DFT results

According to DFT (r2SCAN), AgAlSr (#62) has a principal EFG component V_zz at the Sr site of 3.96 ×10²¹ V/m², a Sr quadrupolar asymmetry parameter η_Q of 0.05, a Sr NQCC (absolute value) of 29.2 MHz, a highest NQR transition frequency for Sr of 4.87 MHz, a principal EFG component V_zz at the Ag site of 10.9 ×10²¹ V/m² and an Ag quadrupolar asymmetry parameter η_Q of 0.19.

At the DFT (r2SCAN) level, ordered Cs0.75Na0.25Sn (#63) shows a principal EFG component V_zz at the Na site of -1.61 ×10²¹ V/m², a Na quadrupolar asymmetry parameter η_Q of 0.03, a Na NQCC (absolute value) of 4.06 MHz and a highest NQR transition frequency for Na of 2.03 MHz.

At the r²SCAN+U+rVV10 level, Br2Cl4K2W (#87) shows a principal EFG component V_zz at the K site of -0.116 ×10²¹ V/m², a K quadrupolar asymmetry parameter η_Q of 0.00, a K NQCC (absolute value) of 0.169 MHz, a highest NQR transition frequency for K of 0.084 MHz, a principal EFG component V_zz at the W site of -17.3 ×10²¹ V/m² and a W quadrupolar asymmetry parameter η_Q of 0.00.

At the r²SCAN+rVV10 level, FePSrZn (#129) shows a principal EFG component V_zz at the Zn site of 1.90 ×10²¹ V/m², a Zn quadrupolar asymmetry parameter η_Q of 0.51, a Zn NQCC (absolute value) of 5.61 MHz, a highest NQR transition frequency for Zn of 1.61 MHz, a principal EFG component V_zz at the P site of 0.98 ×10²¹ V/m² and a P quadrupolar asymmetry parameter η_Q of 0.10.

According to r²SCAN+rVV10, AsAt3Ba6Te2 (#12) has a principal EFG component V_zz at the As site of 1.90 ×10²¹ V/m², an As quadrupolar asymmetry parameter η_Q of 0.19, an As NQCC (absolute value) of 14.3 MHz, a highest NQR transition frequency for As of 7.20 MHz, a principal EFG component V_zz at the Te site of 2.29 ×10²¹ V/m² and a Te quadrupolar asymmetry parameter η_Q of 0.05.

According to DFT (r2SCAN), Ce4N2STe2 (#12) has a principal EFG component V_zz at the S site of -1.67 ×10²¹ V/m², a S quadrupolar asymmetry parameter η_Q of 0.95, a S NQCC (absolute value) of 2.81 MHz and a highest NQR transition frequency for S of 1.60 MHz.

According to r²SCAN+rVV10, CsNbRaS4 (#11) has a principal EFG component V_zz at the Cs site of 2.83 ×10²¹ V/m², a Cs quadrupolar asymmetry parameter η_Q of 0.68, a Cs NQCC (absolute value) of 0.235 MHz, a highest NQR transition frequency for Cs of 0.048 MHz, a principal EFG component V_zz at the Ra site of -17.9 ×10²¹ V/m² and a Ra quadrupolar asymmetry parameter η_Q of 0.59.

According to DFT (r2SCAN), KBe2(BO3)F2 (potassium fluoroboratoberyllate) (#167) has a principal EFG component V_zz at the K site of 2.86 ×10²¹ V/m², a K quadrupolar asymmetry parameter η_Q of 0.00, a K NQCC (absolute value) of 4.18 MHz, a highest NQR transition frequency for K of 2.09 MHz, a principal EFG component V_zz at the Be site of -0.187 ×10²¹ V/m² and a Be quadrupolar asymmetry parameter η_Q of 0.00.